Calculated properties

Crystal	Space group	Theory	Static relative permittivity	lab value
Sc3O4F	Cmcm	r²SCAN	11.6	-
LiVO3 (lithium metavanadate)	R3c	r²SCAN	19.2	LiVO3 (C2/c): static permittivity = 20 (single crystal, along Z)